Calculated properties

According to HSE06, Mo on a lattice site in silicon-I (charge 0, spin 1, about Td symmetry, nucleus: Mo with 4 Si at 2.44 to 2.45 Å, part of the defect and with the most spin) (remark: not checked against measurements) has a ⁹⁵Mo quadrupolar coupling constant C_Q of 0.00 MHz.
According to HSE06, Mo on Hf's site in monoclinic HfO2 (P21/c) (charge -1, spin 3/2, about C1 symmetry, nucleus: Mo with 6 O at 2.02 to 2.24 Å, part of the defect and with the most spin) (remark: not checked against measurements) has a ⁹⁵Mo quadrupolar coupling constant C_Q of -0.86 MHz and a η_Q of 0.34.